We ran PBE+D3(BJ) on a freestanding sheet of tin(IV) sulfide (bilayer, 0° twist, S atop S) and found that its CBM depth below vacuum is 5.23 eV.

When a freestanding sheet of gallium(II) selenide is calculated with DFT-HSE06, the CBM depth below vacuum is 3.39 eV.

When a sheet of AsSbSe2Te (two layers, parallel, Se over Se) is calculated with DFT-r2SCAN (remark: doubtful), the CBM depth below vacuum is 4.93 eV.

When a freestanding sheet of gallium(II) telluride is calculated with DFT (LDA), the CBM depth below vacuum is 4.15 eV.